HSE06 ΔSCF on r²SCAN geometries predicts that a Ga atom (neighbours O at 1.86, 1.86, 1.87, 2.16 and 2.18 Å; nearest metal In at 3.02 Å) in a-InGaZnO4 obtained at a quenching rate of 270 K ps⁻¹ (quenched, defect-free, sample ID 5) (remark: not checked against measurements; a learned potential made the glass) has a core-level Ga 2p binding-energy shift (relative to its element's mean in the defect-free film) of 0.32 eV. PBEsol ΔSCF on r²SCAN+rVV10 geometries gives an Al atom (bonded to 3 Cl, and to O of the surface) of intact adsorbed Al2Cl6 on α-cristobalite SiO2(101) slab with single (Q3) silanols at a coverage of 4.9 nm⁻² (surface coverage 0.61 nm⁻²) (remark: not checked against measurements; partly dissociated, with a bond stretched by over 18%; at best metastable, as a reacted form is lower) a core-level Al 2p3/2 binding-energy shift (relative to Al bonded to 4 Cl in gaseous Al2Cl6) of -0.98 eV. r²SCAN on r²SCAN+rVV10 geometries gives a T-phase (P42/nmc) ZrO2 (110) film with 6 layers of metal ions and vacuum on both sides (indices based on a 3.6 × 3.6 × 5.2 Å unit cell, +3% in-plane biaxial strain, no adsorbates, symmetry imposed) (remark: not checked against measurements; keeps its phase only while its symmetry is held) a surface energy (mean of both faces, relative to the equally strained crystal) of 2.07 J/m2, an energy relative to the bulk monoclinic (P21/c) phase without strain of 739.5 meV per cation and a magnitude of the difference between its faces' vacuum levels of 0.01 eV. DFT (r2SCAN) gives HfO2 in the tetragonal P42/nmc phase with 3.12% lutetium and 3.12% tantalum substitution on the cation sublattice (0 GPa, Hf30LuTaO64 quasirandom supercell, single configuration) (remark: not checked against measurements; the tetragonal cell has distorted in this method) a shortest edge of the pseudocubic cell of 5.069 Å, a middle edge of the pseudocubic cell of 5.088 Å and a longest edge of the pseudocubic cell of 5.202 Å. HISS gives a substitutional copper impurity (Cu_Ge) in diamond-cubic germanium (space group Fd-3m, cubic) (spin state with total moment 1 μB for defect charge -2 and 0 μB for defect charge -3) (remark: such barriers missed their lab check, and real ones can be far lower) a classical capture barrier from the configuration-coordinate curves (electron capture at charge -2) of 0.12 eV, a Marcus capture barrier (electron capture at charge -2) of 0.11 eV and a Marcus capture barrier (hole capture at charge -3) of 0.92 eV. RPBE//r²SCAN+rVV10 gives the etch step (*Si)2(*SiI)SiI → the surface without it + SiI2(g) (SiI2 leaving, with its neighbour's I; once the site has reacted with 1 I2) on unpassivated Si(100) surface, p(2×2) reconstruction with buckled dimers (periodic surface cell, 1.18 nm² in area) (remark: r2SCAN+rVV10 missed its lab check on desorption; for the first to leave a perfect terrace) a reaction energy (to the separated products) of 4.31 eV and a desorption energy of the gaseous product of 1.94 eV. DFT (r2SCAN) predicts that Na on Ta's site in amorphous Ta50N32O18 (mean over sites) (remark: not checked against measurements; a learned potential made the glass; some hops don't start from their lowest state; sites were chosen for an easy hop of the host's atom) has a binding energy to a neighbouring Ta vacancy (positive if they attract) of 0.18 eV. r²SCAN ΔSCF on r²SCAN+rVV10 geometries gives a Cl atom (in ClIn; bonded to In, and to Ru of the surface) of reacted InCl3 (split into ClIn (on Ru) and 2 × Cl (on Al and Ru)) on bare RuAl(110) (coverage 1.00 per nm²) (remark: its lab check passed, but had no case like this; other products may be lower) a core-level Cl 2p3/2 binding energy (from the Fermi level, calibrated to one measured line) of 198.12 eV. hybrid DFT (HSE06) predicts that O on As's site next to a vacancy of Ga in zinc-blende GaAs (space group F-43m) (charge -1, spin 1/2, about Cs symmetry, nucleus: As with 4 Ga at 2.45 to 2.47 Å, 4.16 Å from the atom with the most spin, mean of 2 alike, the lower in isotropic coupling's size of 2 such) (remark: the isotropic part lacks core polarization; in a test radical the isotropic part was over 25% off the all-electron value) has a principal ⁷⁵As hyperfine value (smallest in size) of -1.78 MHz, a principal ⁷⁵As hyperfine value (middle in size) of -2.04 MHz and a principal ⁷⁵As hyperfine value (largest in size) of 23.5 MHz. ωB97X-D3(BJ) gives gaseous MoHF3⁺ (doublet, cation of: trifluorohydridomolybdenum) a zero-point energy of 0.377 eV, a lowest harmonic wavenumber of 47 cm-1 and a highest harmonic wavenumber of 2132 cm-1. PBE0-D3(BJ)//ωB97X-D3(BJ) gives the Si(CH3)3(OCH3)···B(OH)(OSiH3)2 pre-reactive complex leading to Si(CH3)3(OB(OSiH3)2) + CH3OH in the gas phase (singlet; second reactant: a molecular model of boron's hydroxyl; surface modeled: silica) (remark: not checked against measurements) an enthalpy at 298 K relative to the separated reactants of -36.1 kJ/mol. ωB97M-V/C-PCM//B3LYP-D4 gives Si-O bond breaking by HF(aq) plus H3O⁺(aq) in SiO2 modeled as a Si(OH)F2-OSi(OH)3 cluster (associative route in 1 M pre-associated etchant with 3 extra explicit solvent waters) (remark: this method missed its lab check) a Gibbs energy of the reactant complex relative to the separated reactants (25 °C) of 26.5 kJ/mol, a Gibbs energy of the first transition state relative to the separated reactants (Si-F forms, 25 °C) of 46.8 kJ/mol, a Gibbs energy of the first intermediate relative to the separated reactants (adduct, 25 °C) of 26.8 kJ/mol, a Gibbs energy of the second transition state relative to the separated reactants (H transfer, 25 °C) of 43.1 kJ/mol, a Gibbs energy of the second intermediate relative to the separated reactants (adduct, 25 °C) of 37.9 kJ/mol and a Gibbs energy of the third transition state relative to the separated reactants (Si-O breaks, 25 °C) of 40.4 kJ/mol.